PdNi in Pmmn (spins alternating (010) planes) was studied in revPBE (remark: doubtful), where its near-Fermi-level density of states (DOS, window half-width ≈ 0.4 eV) equals 1.898 states/eV per atom.
Within GGA-PBE, Nb2Se3Te in P-3m1, trigonal (P-3m1 ordering, 20% unlike pairs) is found to have a near-Fermi-level density of states (DOS, window half-width ≈ 0.4 eV) of 0.734 states/eV per atom.
Within GGA-PBE, NbTiAlC in P-3m1, trigonal is found to have a near-Fermi-level density of states (DOS, window half-width ≈ 0.4 eV) of 0.343 states/eV per atom.
Within GGA-PBE, IrNi2GeSi2 in Pmm2, orthorhombic (at 4 GPa) is found to have a near-Fermi-level density of states (DOS, window half-width ≈ 0.4 eV) of 0.268 states/eV per atom.